DFT results

Q: What does r²SCAN give for Si2Te5 (No. 12)?
A: The volume is 33.1 Å³/atom.

Task: estimate the GGA-PBEsol result for FeB-type MnB (+1.5% uniaxial strain along [010]).
Answer: density of states within about 0.2 eV of the Fermi level 0.591 states/eV per atom, spin polarisation near the Fermi level 30.08 %, largest spin moment on one atom 1.820 μB, energy relative to the unstrained cell 2.419 meV/atom and uniaxial stress, positive in tension 6.564 GPa

Task: estimate the WC result for CaYPt2Ga (Imm2).
Answer: density of states within about 0.2 eV of the Fermi level 0.649 states/eV per atom

Task: estimate the GGA-PBEsol result for RuInF6 (R-3m) (remark: not the ground state).
Answer: density 4.462 g/cm³ and mean distance to the nearest neighbour 2.001 Å